Calculated properties

H-covered Ge(001)-2×1, reaction SiH2Cl2(g) + H* → SiHCl2* + H2(g) (exchange with a surface group; the two bonds swap partners) at a surface Sn atom next to Ge, 2.56 nm² cell by transition-state theory on ωB97M-V//r²SCAN+rVV10 with a CCSD(T) cluster correction (remark: not checked against measurements; a lower path may exist) → log10 of the rate in s⁻¹ per unoccupied site for gas-phase reactant at 1 Torr crossing the barrier at 300 °C -17.4, log10 of the rate in s⁻¹ per unoccupied site for gas-phase reactant at 1 Torr crossing the barrier at 400 °C -14.5, log10 of the rate in s⁻¹ per unoccupied site for gas-phase reactant at 1 Torr crossing the barrier at 500 °C -12.3, lg(k/s⁻¹), adsorbed state → TS, at 300 °C -9.0, lg(k/s⁻¹), adsorbed state → TS, at 400 °C -5.8, lg(k/s⁻¹), adsorbed state → TS, at 500 °C -3.4
otherwise hydrogen-covered silicon (111) surface, reaction Si3H8(g) → SiH(SiH3)2* + H* (dissociative adsorption) at two neighbouring top atoms (bare Si and bare Si), surface supercell of 1.15 nm² by transition-state theory on HSE06-D3(BJ)//r²SCAN+rVV10 (remark: r2SCAN+rVV10 missed its lab check on barriers; a lower path may exist) → log10 of the rate in s⁻¹ per unoccupied site for gas-phase reactant at 1 Torr crossing the barrier at 400 °C 4.5, log10 of the rate in s⁻¹ per unoccupied site for gas-phase reactant at 1 Torr crossing the barrier at 600 °C 3.8, log10 of the rate in s⁻¹ per unoccupied site for gas-phase reactant at 1 Torr crossing the barrier at 800 °C 3.4, log10 of the rate in s⁻¹ per unoccupied site for gas-phase reactant at 1 Torr crossing the barrier at 1000 °C 3.2, lg(k/s⁻¹), adsorbed state → TS, at 400 °C 11.8, lg(k/s⁻¹), adsorbed state → TS, at 600 °C 12.0
β-Si3N4(0001) facet functionalized with Cl at 6.0/nm² and NH at 6.0/nm², etch step Cl2(g) → Cl (near the surface, with no covalent bond to it) + Cl (on the site's own Si), with the surface's Si-Cl parted, which frees Cl, where Cl isn't free, but shares its unpaired electron with Cl, 2.6 Å away (the first reaction of Cl2 near the Si-N back bond (to *N) of (*N)2(*NH)SiCl), cell area 1.50 nm² by transition-state theory on rev-vdW-DF2//r²SCAN+rVV10 (remark: r2SCAN+rVV10 missed its lab check on barriers; a spin crossing wasn't calculated; another bond may react more easily; its electronic state is in doubt) → base-10 logarithm of the forward rate per unoccupied site in s⁻¹, from the gas at 1 Torr, 25 °C -45.2, base-10 logarithm of the forward rate per unoccupied site in s⁻¹, from the gas at 1 Torr, 250 °C -24.6, base-10 logarithm of the forward rate per unoccupied site in s⁻¹, from the gas at 1 Torr, 600 °C -13.5, log10 of the rate coefficient in s⁻¹ for crossing the activation barrier from the adsorbed state, 25 °C -38.4, log10 of the rate coefficient in s⁻¹ for crossing the activation barrier from the adsorbed state, 250 °C -16.8
clean germanium (001) surface with a 2×1 reconstruction, reaction GeH3CH3(g) → GeH2CH3* + H* (dissociative adsorption) at neighbouring atoms of two dimers in one row (bare Ge and bare Ge), surface supercell of 2.56 nm² by transition-state theory on r²SCAN+rVV10 (remark: this method missed its lab check on barriers) → log10 of the rate in s⁻¹ per unoccupied site for gas-phase reactant at 1 Torr crossing the barrier at 300 °C 0.5, log10 of the rate in s⁻¹ per unoccupied site for gas-phase reactant at 1 Torr crossing the barrier at 400 °C 0.7, log10 of the rate in s⁻¹ per unoccupied site for gas-phase reactant at 1 Torr crossing the barrier at 500 °C 0.8, lg(k/s⁻¹), adsorbed state → TS, at 300 °C 6.7, lg(k/s⁻¹), adsorbed state → TS, at 400 °C 7.6, lg(k/s⁻¹), adsorbed state → TS, at 500 °C 8.2
amorphous SiO2 with 4.1 F per nm², etch step (*O)3SiF + H(g) → (*O)2SiHF + *O• (H• breaking the Si-O back bond, from the Si side), at a site where one Si atom starts bonded to F at 1.56, O at 1.61, O at 1.62, O at 1.63 Å, 1.45 nm² cell by transition-state theory on rev-vdW-DF2//r²SCAN+rVV10 (remark: r2SCAN+rVV10 missed its lab check on barriers; one patch of a glass that a learned potential made; one site of one small amorphous model; semilocal DFT tends to lower or remove radicals' barriers; the surface is metastable, as it has a lower form) → base-10 logarithm of the forward rate per unoccupied site in s⁻¹, from the gas at 1 Torr, 25 °C -27.8, base-10 logarithm of the forward rate per unoccupied site in s⁻¹, from the gas at 1 Torr, 250 °C -13.7, base-10 logarithm of the forward rate per unoccupied site in s⁻¹, from the gas at 1 Torr, 600 °C -6.2
(2×1) Si0.5Ge0.5(100) with one fluorine atom chemisorbed on each atom of the surface dimers, etch step F2(g) → F (on a further Ge and a further Si) + F (on the site's neighbour Si), with the surface's Ge-Si parted (the first reaction of F2 near the Ge-Si dimer bond of (*Ge)(*Si)(*SiF)GeF), at a site with one Ge that starts bonded to F at 1.75, Si at 2.40, Si at 2.47 and Ge at 2.44 Å, 1.22 nm² cell by transition-state theory on r²SCAN+rVV10 (remark: this method missed its lab check on barriers; another bond may react more easily; one random arrangement of the alloy; the saddle may be that of another motion) → log10 of the forward rate per vacant site (s⁻¹) from the gas at a reactant partial pressure of 1 Torr and 250 °C 4.9, log10 of the forward rate per vacant site (s⁻¹) from the gas at a reactant partial pressure of 1 Torr and 600 °C 4.5
hydroxylated β-Ga2O3(010), with 5.8 terminal OH and 5.8 bridging OH per nm², reaction O-InMe(dmp)* + H2O → O-In(OH)(dmp)* + CH4 (co-reactant's ligand exchange; following O-H* + InMe2(dmp) → O-InMe(dmp)* + CH4; the grafted In is bonded to two OH of the surface; dmp = 3-dimethylaminopropyl), 1.37 nm² cell by transition-state theory on RPBE//r²SCAN+rVV10 (remark: r2SCAN+rVV10 missed its lab check on barriers; a higher saddle may lie on the way; the barrier may be largely the molecule's release from another site) → log10 of the rate in s⁻¹ per unoccupied site for gas-phase reactant at 1 Torr crossing the barrier at 100 °C -17.0, log10 of the rate in s⁻¹ per unoccupied site for gas-phase reactant at 1 Torr crossing the barrier at 200 °C -13.2, log10 of the rate in s⁻¹ per unoccupied site for gas-phase reactant at 1 Torr crossing the barrier at 300 °C -10.7, log10 of the rate in s⁻¹ per unoccupied site for gas-phase reactant at 1 Torr crossing the barrier at 400 °C -8.9
amorphous HfO2 (6.7 F nm⁻²), ligand transfer F* + SiCl3(CH3) → Cl* + SiFCl2(CH3), which hands Cl to a top Hf atom (originally bonded to 5 F and 1 O), cell area 1.19 nm² by transition-state theory on r²SCAN+rVV10 (remark: this method missed its lab check on barriers; one patch of a glass that a learned potential made; the barrier may be largely the molecule's release from another site; the surface is metastable, as it has a lower form) → base-10 logarithm of the forward rate per unoccupied site in s⁻¹, from the gas at 1 Torr, 150 °C -1.7, base-10 logarithm of the forward rate per unoccupied site in s⁻¹, from the gas at 1 Torr, 250 °C -1.4, base-10 logarithm of the forward rate per unoccupied site in s⁻¹, from the gas at 1 Torr, 350 °C -1.1, log10 of the rate coefficient in s⁻¹ for crossing the activation barrier from the adsorbed state, 150 °C 1.7, log10 of the rate coefficient in s⁻¹ for crossing the activation barrier from the adsorbed state, 250 °C 3.6, log10 of the rate coefficient in s⁻¹ for crossing the activation barrier from the adsorbed state, 350 °C 4.9